DFT results

Task: estimate the r2SCAN on HSE06 geometries result for Mn on Zr's site in monoclinic ZrO2 (P21/c) (charge 0, spin 3/2, about C1 symmetry, nucleus: Zr with 7 O at 2.06 to 2.28 Å, 3.3 Å from the atom with the most spin) (remark: not checked against measurements).
Answer: e²qQ/h (⁹¹Zr) -30.0 MHz

Q: What does PBEsol on r2SCAN geometries give for Mn replacing Ti in TiB2 (P6/mmm, hexagonal)?
A: The μ(Mn) is 2.18 Bohr magnetons.